DFT results

[PBEsol+D3(BJ)] ordered Cs0.5Rb0.5TlBr0.5Cl2.5 (No. 44): calculated band gap = 0.3 eV
[GGA-PBEsol] Ag2 Li1, (001) surface slab, ~14 Å thick ({0001} of the parent hexagonal lattice), outermost Ag replaced by Cu: calculated band gap = 0.0 eV
[PBE+D3(BJ)] SiO2 (C2221), (110) surface, 4.3 Å film: calculated band gap = 5.6 eV; vs measured: bulk SiO2 (phase not stated): band gap 9.0 eV (300 K)
[GGA-PBE] (110)-oriented Ga2 Ni1 Pt1 surface (No. 123), 8.5 Å thick film: calculated band gap = 0.0 eV
[PW91] ZrNbN2 (P-6m2), (11-20) surface, 9.1 Å film: calculated band gap = 0.0 eV
[HSE] Pt1 S4 Sn1 (No. 12), nanosheet, 3-layer stack: calculated band gap = 1.7 eV
[HSE] As2 Hf1 Ni4, (001) surface slab, around 8 Å in thickness, indices relative to the ordered structure's axes, outermost Ni exchanged for Pt: calculated band gap = 0.0 eV
[GGA-PBE] (010)-oriented Al2 Cu1 Ni1 surface (No. 8), 7.3 Å thick film: calculated band gap = 0.0 eV